First-principles data

[r2SCAN] CoPdGe (No. 189): calculated band-gap energy = 0.00 eV